According to DFT (PBE), NiPd3Ge2Si2 (Pm) has a mean atomic volume of 15.3 Å³ per atom. At the DFT (PBEsol) level, MgZnO2 (R-3m) shows a calculated energy band gap of 2.58 eV. In the lab, Mg0.5Zn0.5O (alloy) shows a band gap of 4.5 eV (film, metastable solid solution). According to TPSS, TiCs2Br3I3 (R3m) has a formation enthalpy of -1.45 eV atom⁻¹. According to MACE-MPA-0 (machine-learned potential), NbAlPb2O6 (P4/mmm) has a stiffness matrix element C44 of 98.31 GPa. According to LAK, In5RhSm (P4/mmm) has an electronic density of states near the Fermi level (within about 0.2 eV) of 0.768 states/eV per atom, a spin polarization ratio near the Fermi energy of 61.81 % and a highest spin magnetic moment among all atomic sites of 5.284 μB. At the optB88-vdW level, VBiSe4 (P-6m2) (remark: doubtful: it includes the strain energy of another functional's geometry) shows a formation enthalpy of -0.24 eV atom⁻¹. According to DFT (PBEsol), YSc2N3 (P-3m1) has a mean atomic volume of 12.2 Å³ per atom. At the r2SCAN meta-GGA level, BaGa5 (P6/mmm) (remark: without LO-TO splitting) shows an ω_max(Γ) of 169 cm⁻¹.